crystal; space group; case; method; remark; interaction energy of the pair (negative for attraction) [eV]
Sr3Ag3Zn7Ga; P-1; middle pair; HSE12s; doubtful: it includes the strain energy of another functional's geometry; 0.012
MgAl11N8As4; P3m1; middle pair; PET-OMat-S (machine-learned potential); -; 0.432
Li17CoO18; R3m; far pair; WC; doubtful: it includes the strain energy of another functional's geometry; -4.333
LuIn8As9; Cm; close pair; PBEsol; -; -0.052
LiSn7Se8; Fmmm; close pair; TM; doubtful: it includes the strain energy of another functional's geometry; 0.243
Mo6S7Br; P1; middle pair; HSE06; doubtful: it includes the strain energy of another functional's geometry; 0.424
B24AuSi7; P1; middle pair; r²SCAN; doubtful: the reference from which the result counts may be unsound; -1.071
Ta2Sn4Pt2PSe15; Pm; middle pair; SevenNet-l3i5 (machine-learned potential); doubtful: it includes the strain energy of another functional's geometry; -0.032
Ba2ZnSi2SO6; P1; middle pair; PET-OMAD-S (machine-learned potential); -; -0.072
Mg5PbGe6O18; P1; middle pair; HSE06; doubtful: the reference from which the result counts may be unsound; -1.376
MnIr5Sn6; P-31m; middle pair; HSE06; doubtful: it includes the strain energy of another functional's geometry; -0.078
Hf8Zr2C7N; P1; close pair; PBEsol; doubtful; 0.049
Sr4Mg2In6Al7Cd; P-42m; far pair; PBEsol; doubtful; 0.066
Ca6GaAu7; R3; close pair; r²SCAN; doubtful: the cells may differ in a second way, such as a distortion that only some of them made, so their differences needn't come from the stated change; -0.390
Cr7Ge; Im-3m; far pair; r²SCAN+SOC; doubtful: it includes the strain energy of another functional's geometry; 1.069
GaPb7S4Te4; P1; middle pair; PBEsol; doubtful: the reference from which the result counts may be unsound; -0.321
Ga6Al15Si2P19; P1; far pair; LDA; doubtful: it includes the strain energy of another functional's geometry; -0.241
Pb4Sn4Se2SbTe5; R3m; middle pair; SCAN+rVV10; doubtful: it includes the strain energy of another functional's geometry; -0.035
Ta4B7P; P6/mmm; far pair; HISS; doubtful: it includes the strain energy of another functional's geometry; -1.457
HfPb5O8; P1; middle pair; PBEsol; doubtful: the reference from which the result counts may be unsound; 2.105
Y8SbB18; C2/m; close pair; r²SCAN+SOC; doubtful: it includes the strain energy of another functional's geometry; 0.018
AlZn5SeTe5; Aem2; middle pair; OFR2; doubtful: it includes the strain energy of another functional's geometry; 0.041
W3AgRh8; P1; close pair; rev-vdW-DF2; doubtful: it includes the strain energy of another functional's geometry; -0.132
Rb3Ag3SbSe8; P1; close pair; r²SCAN; doubtful: the reference from which the result counts may be unsound; 0.644
CaNb11Au4; Cc; far pair; HSE06; doubtful: it includes the strain energy of another functional's geometry; 0.060
Si15Cl; Cm; far pair; PBEsol; doubtful; -1.761
Sc7TaAg4Zn4; I4/mmm; middle pair; r²SCAN+SOC; doubtful: it includes the strain energy of another functional's geometry; -0.228
V4SO7; Imm2; middle pair; MACE-MPA-0 (machine-learned potential); -; -0.839
ordered Mg1.75Cd0.25GeO4; C222_1; middle pair; r²SCAN; -; -0.179
In2CdGa5Se6S2; Cm; far pair; rVV10; doubtful: the reference from which the result counts may be unsound; 0.224
Mg7AuC12; P1; close pair; r²SCAN+rVV10; -; -0.536
In9Ga3SbSe11; P-62m; middle pair; r²SCAN+D3(BJ); -; -0.229